DFT results

| Formula | Space group | Case | Functional | Result |
|---|---|---|---|---|
| GaSb2Te4 | R-3m, no. 166 | - | r2SCAN+rVV10 | mean atomic volume 30 A^3/atom |
| ScAlCO | R-3m, no. 166 | temperature: 300 | Boltzmann equation in r2SCAN | r2SCAN BTE lattice thermal conductivity at 300 K, averaged over x, y and z 18.27 W/m·K; lattice thermal conductivity along the least conductive direction at 300 K (BTE, r2SCAN) 16.77 W/m·K; κL,max/κL,min at 300 K (r2SCAN, BTE) 1.13; average frequency-normalised phonon linewidth at 300 K (Boltzmann transport, r2SCAN) 1.71 %; off-diagonal share of the lattice thermal conductivity at 300 K from r2SCAN Boltzmann transport 1.68 % |
| Sc5GeTe4 | I4/m | - | the Boltzmann equation for a metal (on r2SCAN's electron-phonon coupling, with PBEsol's spin-orbit correction) | electron λ_mfp(300 K) 4.7 nm; ρph(300 K) 42.03 micro-ohm cm; 300 K resistivity of 8-nm-wide square nanowires from r2SCAN, corrected for spin-orbit interaction where applicable 42.0 micro-ohm cm; r2SCAN Drude scattering time τ of electrons at 300 K, including any SOC correction 10.6 fs; resistivity along the most resistive direction divided by that along the least resistive (r²SCAN, any spin-orbit correction included) 1.61; electrical resistivity due to phonon scattering at 300 K in the direction of highest conductivity (r²SCAN plus any spin-orbit coupling correction) 31.44 micro-ohm cm |
| AgSnON | Pmc21 | - | hybrid DFT (HSE06) | calculated bandgap 1.1 eV |